Simulation summary

We ran DD-r2SCANH on Al17P18H3 in R3m and found that its calculated band gap is 2.96 eV. When Na5Au3Hf4O12 in P-62m is calculated with r²SCAN, the shear modulus is 38 GPa and the Young's modulus is 99 GPa. When KHgPdAlS4 in I-4 is calculated with HSE, the formation energy is -0.81 eV/atom. When the point defect V_Te^{0} in Sr12Ca4BiAs3Te10 in Pm is calculated with r2SCAN+rVV10, the change of the net moment by a vacancy is 0.00 μB.